Calculated properties

Crystal; Case; Functional; Remark; Result
vacant O site near the interface of orthorhombic-phase HfO2(100) on amorphous SiO2; 3.0 Å into the orthorhombic HfO2 from interface 2, at a site bonded to 4 Hf; HSE06; "one site in one model; the defect moves or rebonds away from this site; a nearby site is lower; a lower state of another sort isn't counted; this method missed its lab check"; "defect charge transition energy (+2/0) above the valence band edge of orthorhombic HfO2 4.29 eV; ε(+2/0) below the CBM of orthorhombic HfO2 1.74 eV; thermodynamic charge-state transition energy (+2/0) measured from the valence band top of amorphous SiO2 4.70 eV; energy from the +2/0 transition level up to the amorphous SiO2 CBM 2.77 eV"
an O vacancy near the interface of orthorhombic HfO2(100) on amorphous Al2O3; 0.1 Å into the amorphous Al2O3 from interface 2, at a site bonded to 2 Al + 2 Hf; HISS; "one site in one model; a metastable level in HSE06; a lower structure may be missing; the same calculation in HSE06 missed its lab check"; defect charge transition energy (+2/+1) above the valence band edge of orthorhombic HfO2 5.13 eV